DFT results

Crystal & Case & Method & Remark & Result \\
\hline
interstitial hydrogen in a stack of amorphous SiO$_2$ sandwiched between Pt(111) electrodes & 1.7 Å from the electrode's outer plane at interface 1, 9.9×10¹³ per cm² & DFT-PBEsol & one site in one model; not checked against measurements & ΔE$_f$ at the gate-electrode Fermi level, H$_2$ molecules as reference -0.61 eV \\
polar orthorhombic (Pca21) HfO2 with Ta on 3.12% of the cation sites and N on 1.56% of the anion sites & stress-free, one quasi-random Hf31TaO63N cell, uniform polarization reversal with the polar and spacer layers swapping roles & DFT-PBEsol & the same calculation in r2SCAN+rVV10 missed its lab check; another path to the same state is lower; real films switch at far lower fields & intrinsic coercive field from the maximum slope of the switching path, forward 15.6 MV/cm; intrinsic switching field from the maximum slope of the energy path, backward 15.5 MV/cm \\
hydroxylated m-ZrO$_2$($\bar{1}$11) with 4.5 × 10¹⁴ bridging OH/cm² & reaction O-H* + HfCl4 → O-HfCl3* + HCl at a full inhibitor layer of butanethiol (bound by BuSH + OH* → C4H9S* + H2O; 3.0 per nm²), 1.33 nm² cell, gas at 10 Pa & transition-state theory on rev-vdW-DF2//r2SCAN+rVV10 & not checked against measurements; from a constrained structure, not a true saddle; the products lie above the transition state; with estimated vibrations & Arrhenius activation energy of the reaction from the adsorbed state at 250 °C 1.11 eV; log10 of the rate constant from the adsorbed state in s⁻¹ at 250 °C 2.4; log10 of the reaction probability per impingement at T = 250 °C 0.0 \\
Ti in place of one Si atom in the top plane of the Ni/Si-terminated NiSi(010) surface & axes b < a < c & rev-vdW-DF2 & - & perpendicular height of titanium measured from the outermost atoms of the clean surface 0.18 Å; shift of Ti from its lattice site 0.42 Å; nearest-neighbor Ti–Ni distance 2.37 Å; nearest-neighbor Ti–Si distance 2.74 Å; Bader charge on Ti 1.19 e; maximum host-atom displacement 0.16 Å \\
unfunctionalized TiN(100) & ordered monolayer of the phosphonic acid C4H11O3P (R-PO(OH)2 → RPO3* + H2, R = butyl), 3.2 molecules per nm², 2 per cell & r2SCAN+rVV10 on rev-vdW-DF2 geometries & this kind of calculation missed its lab check; such changes were mostly too negative & change in work function after coating (Δφ) 1.04 eV \\
homogeneous gas-phase protolytic reaction between AlH(CH$_3$)$_2$ and N$_2$H$_4$ producing AlH(NH$_2$NH)(CH$_3$) and CH$_4$ & - & transition-state theory with Eckart tunneling on PBE0-D3(BJ)//ωB97X-D3(BJ) & the same calculation in ωB97M-V missed its lab check on rates & log10 of the bimolecular rate constant in cm³/(molecule·s) at 100 °C (high-pressure limit) -15.1; log10 of the bimolecular rate constant in cm³/(molecule·s) at 200 °C (high-pressure limit) -14.9; log10 of the bimolecular rate constant in cm³/(molecule·s) at 300 °C (high-pressure limit) -14.8; log10 of the bimolecular rate constant in cm³/(molecule·s) at 400 °C (high-pressure limit) -14.6 \\
gaseous Hf(OiPr) & name: isopropoxohafnium & PBE0-D3(BJ)//ωB97X-D3(BJ) & not checked against measurements & vertical IP 6.14 eV; first adiabatic ionization energy 5.96 eV \\
reaction acac* → CH3C(O)CHC(CH2)O* + H* on Al-terminated θ-CuAl2(001) & acac: acetylacetonate & RPBE//rev-vdW-DF2 & the surface itself rearranges & activation barrier relative to the adsorbed reactant 1.22 eV \\
gas-phase reaction WF4Cl2 → WF3Cl2 + F & - & a collision-limit estimate on r2SCAN-D4//PBE0-D3(BJ) & not checked against measurements & upper-bound log10 k(p→∞) at 200 °C, with k in s⁻¹ -32.1; upper-bound log10 k(p→∞) at 300 °C, with k in s⁻¹ -23.3; upper-bound log10 k(p→∞) at 400 °C, with k in s⁻¹ -17.1 \\
SiO$_2$ on (001)-oriented Si$_{0.75}$Ge$_{0.25}$ strained to match the silicon lattice & Si atom (bonded to 4 O at 1.60 to 1.63 Å; 3.1 Å from the defect's centre; 1.4 Å into the amorphous SiO2 from the interface) at interstitial H (charge -1; 3.3 Å into the amorphous SiO2 from the interface) in a stack & hybrid DFT (HSE06) & one small model of the interface; the alloy is an ordered stand-in; a bond of the stack has broken & IAO partial charge on Si in the ground state 1.82 e \\
SnF$_4$ (001) & reaction Sn(NH3)* + 4 F* → Sn vacancy + SnF4(NH3)(g) at a top Sn atom (originally bonded to 6 F), 1.65 nm² cell & RPBE//r2SCAN+rVV10 & not checked against measurements & ΔE$_{des}$ of the etch product 1.86 eV \\
gas-phase dissociative ionization e⁻ + RuMe → Ru⁺ + CH3 + 2 e⁻ & - & PBE0-D3(BJ)//ωB97X-D3(BJ) & not checked against measurements; an atom's spin-orbit lowering may be too small & 0 K thermochemical limit for the reaction 9.54 eV \\
gas-phase reaction RhI2 → RhI + I & - & ωB97M(2)//PBE0-D3(BJ) & not checked against measurements; a ground state's spin is unsure; spin-orbit coupling is treated only roughly & BDE at 298 K 193.9 kJ mol⁻¹ \\
HfO$_2$, polar orthorhombic phase (Pca21) & clamped to the polar phase's (111) plane at +2% biaxial strain, in its own lowest orientation & DFT (LDA) & not checked against measurements & energy relative to the polar orthorhombic Pca2_1 film 0.0 meV per formula unit \\
methyl-functionalized amorphous SiO$_2$ (model of SiOCH) with 2.8 Si-CH$_3$/nm² and 1.4 OH/nm² & reaction O-H* + Ru(acac)2(CO)2 → O-Ru(acac)(CO)2* + Hacac (Ru(acac)2(CO)2 = bis(acetylacetonato)dicarbonylruthenium) at a full inhibitor layer of bis(dimethylamino)dimethylsilane (bound by SiMe2(NMe2)2 + H* → SiC4H12N* + C2H7N; 0.7 per nm²), 1.45 nm² cell & r2SCAN+rVV10 & not checked against measurements; from a constrained structure, not a true saddle; one patch of a glass that a learned potential made; the slab may have a lower form & transition-state energy relative to the separated reactants 0.58 eV; activation barrier from the adsorbed state 1.40 eV; change in transition-state energy due to the inhibitor (inhibited − uninhibited, most favorable site on each) 0.28 eV \\
C11b MoSi$_2$(110)/C/C11b MoSi$_2$(110) junction with 2.8 C atoms/nm² & listed from the bottom up, close-packed rows parallel & PBEsol + Landauer transport & the same calculation in r2SCAN missed its lab check on sharp joins of pure metals; an idealized interface; sensitive to the cell, as the crystal has few channels & AR 3.41 fΩ m²; mean electron reflectivity 29.2 %; Landauer conductance per unit area 0.08579 ×10¹⁵ S/m² \\